| crystal | space group | method | result |
|---|---|---|---|
| C₂H₈N₂O₃Pt | P2₁2₁2₁ | r²SCAN+rVV10 | mean Bader charge (N) -1.12 e; mean Bader charge (H) 0.36 e; mean Bader charge (Pt) 0.77 e; mean Bader charge (C) 1.10 e; mean Bader charge (O) -1.19 e |
| MnAu8Zn5 | I-4 | r2SCAN meta-GGA | mean Bader charge (Mn) 1.04 e; mean Bader charge (Au) -0.52 e; mean Bader charge (Zn) 0.63 e |
| Ba2GeSi3O10 | P21 | r2SCAN meta-GGA | mean Bader charge (Ba) 1.69 e; mean Bader charge (Ge) 2.49 e; mean Bader charge (Si) 3.32 e; mean Bader charge (O) -1.58 e |
| Ba₂MnScSe₅ | Cmc2₁ | r²SCAN+rVV10 | mean Bader charge (Ba) 1.44 e; mean Bader charge (Mn) 1.09 e; mean Bader charge (Sc) 1.80 e; mean Bader charge (Se) -1.16 e |
| Ba₇In₂N₂Sb | Cmmm | r²SCAN+rVV10 | mean Bader charge (Ba) 1.18 e; mean Bader charge (In) -1.30 e; mean Bader charge (Sb) -1.92 e; mean Bader charge (N) -1.86 e |
| FrH₄I₃ | C2/m | r²SCAN+rVV10 | mean Bader charge (Fr) 0.84 e; mean Bader charge (H) -0.01 e; mean Bader charge (I) -0.27 e |
| Rh5Zn2SiB2 | P4/mbm | r2SCAN meta-GGA | mean Bader charge (Rh) -0.45 e; mean Bader charge (Zn) 0.68 e; mean Bader charge (Si) 0.75 e; mean Bader charge (B) 0.06 e |
| K₂LiNbO₄ | C2/m | r2SCAN meta-GGA | mean Bader charge (K) 0.85 e; mean Bader charge (Li) 0.90 e; mean Bader charge (Nb) 2.63 e; mean Bader charge (O) -1.30 e |
| AuFr₃I₆ | Immm | r²SCAN+rVV10 | mean Bader charge (Fr) 0.82 e; mean Bader charge (Au) 0.09 e; mean Bader charge (I) -0.43 e |
| IrNi₂Y₂ | C2/c | r2SCAN meta-GGA | mean Bader charge (Y) 1.60 e; mean Bader charge (Ni) -0.74 e; mean Bader charge (Ir) -1.72 e |
| C10H9CdNO8 | P-1 | r²SCAN+rVV10 | mean Bader charge (N) -1.33 e; mean Bader charge (H) 0.25 e; mean Bader charge (Cd) 1.41 e; mean Bader charge (C) 0.76 e; mean Bader charge (O) -1.25 e |
| TaPt2Zn2 | Cmmm | r2SCAN meta-GGA | mean Bader charge (Ta) 1.37 e; mean Bader charge (Pt) -1.02 e; mean Bader charge (Zn) 0.34 e |